DFT results

We ran r2SCAN+rVV10 on a PbGeSSe monolayer of the SnS structure type whose top side carries Ge and S and whose bottom side carries Pb and Se (homogeneous ferroelectric switching, lattice constants fixed, s the path length over all atoms) (remark: not checked against measurements) and found that its relative energy at path length s = 0.17 Å (initial state taken as zero) is 32.5 meV per 4-atom cell, its relative energy at path length s = 0.32 Å (initial state taken as zero) is 109.7 meV per 4-atom cell, its relative energy at path length s = 0.48 Å (initial state taken as zero) is 209.1 meV per 4-atom cell, its relative energy at path length s = 0.62 Å (initial state taken as zero) is 288.5 meV per 4-atom cell, its relative energy at path length s = 0.77 Å (initial state taken as zero) is 338.9 meV per 4-atom cell and its relative energy at path length s = 0.98 Å (initial state taken as zero) is 261.6 meV per 4-atom cell.